According to PBEsol+DMFT, TiVS2 (space group #162) has a largest paramagnetic-state d-shell local moment at long times of 0.679 μB, an instantaneous d-shell moment (maximum over sites) of 2.033 μB and a quasiparticle mass renormalization of 1.509.

According to PBEsol+DMFT, iron thioindate (FeIn2S4) (space group #82) (-0.5% (110) biaxial strain) has a largest paramagnetic-state d-shell local moment at long times of 3.419 μB and an instantaneous d-shell moment (maximum over sites) of 3.485 μB.

At the PBEsol+DMFT level, IrCoCu2Al6 (space group #156) shows a largest paramagnetic-state d-shell local moment at long times of 0.057 μB, an instantaneous d-shell moment (maximum over sites) of 1.302 μB and a quasiparticle mass renormalization of 1.086.

At the PBEsol+DMFT level, La2MnRu3As4 (space group P-4m2) (on the lattice of La2MnCo3As4) shows a largest paramagnetic-state d-shell local moment at long times of 3.051 μB and an instantaneous d-shell moment (maximum over sites) of 3.328 μB.

According to PBEsol+DMFT, Mn2Zr2CSi2 (space group #139) has a largest paramagnetic-state d-shell local moment at long times of 0.830 μB, an instantaneous d-shell moment (maximum over sites) of 2.029 μB and a quasiparticle mass renormalization of 2.004.

According to PBEsol+DMFT, YFeB (space group P4/nmm) (at 8 GPa) has a largest paramagnetic-state d-shell local moment at long times of 0.373 μB, an instantaneous d-shell moment (maximum over sites) of 1.749 μB and a quasiparticle mass renormalization of 1.310.

According to PBEsol+DMFT, VTa2Si2 (space group P4/mbm) has a largest paramagnetic-state d-shell local moment at long times of 0.374 μB, an instantaneous d-shell moment (maximum over sites) of 1.868 μB and a quasiparticle mass renormalization of 1.217.

According to PBEsol+DMFT, NiVO4 (space group #13) has a largest paramagnetic-state d-shell local moment at long times of 0.819 μB, an instantaneous d-shell moment (maximum over sites) of 1.402 μB and a quasiparticle mass renormalization of 2.699.

At the PBEsol+DMFT level, ordered Ni3Al0.5Ga0.5Si2 (space group #191) shows a largest paramagnetic-state d-shell local moment at long times of 0.048 μB, an instantaneous d-shell moment (maximum over sites) of 0.970 μB and a quasiparticle mass renormalization of 1.139.

According to PBEsol+DMFT, CoMoAs2 (space group #194) has a largest paramagnetic-state d-shell local moment at long times of 0.111 μB, an instantaneous d-shell moment (maximum over sites) of 1.756 μB and a quasiparticle mass renormalization of 1.218.

According to PBEsol+DMFT, Cd2FeHgTe4 (space group #25) (+2.25% axial strain in the [010] direction) has a largest paramagnetic-state d-shell local moment at long times of 3.870 μB and an instantaneous d-shell moment (maximum over sites) of 3.894 μB.

According to PBEsol+DMFT, V2TiSe4Te2 (space group #187) has a largest paramagnetic-state d-shell local moment at long times of 0.684 μB, an instantaneous d-shell moment (maximum over sites) of 1.914 μB and a quasiparticle mass renormalization of 1.648.

According to PBEsol+DMFT, Co4PtNi (space group #187) has a largest paramagnetic-state d-shell local moment at long times of 1.001 μB, an instantaneous d-shell moment (maximum over sites) of 1.690 μB and a quasiparticle mass renormalization of 2.387.

According to PBEsol+DMFT, Ca4Mn3Zn (space group #25) (under 4.5 GPa) has a largest paramagnetic-state d-shell local moment at long times of 3.638 μB and an instantaneous d-shell moment (maximum over sites) of 3.717 μB.

According to PBEsol+DMFT, lanthanum chromate(V) (LaCrO4) (space group #15) (lattice fixed to that of LaMoO4) has a largest paramagnetic-state d-shell local moment at long times of 1.007 μB, an instantaneous d-shell moment (maximum over sites) of 1.825 μB and a quasiparticle mass renormalization of 2.436.

At the PBEsol+DMFT level, SrPd2SnP (space group #107) (-1.2% (001) biaxial strain) shows a largest paramagnetic-state d-shell local moment at long times of 0.017 μB, an instantaneous d-shell moment (maximum over sites) of 0.683 μB and a quasiparticle mass renormalization of 1.014.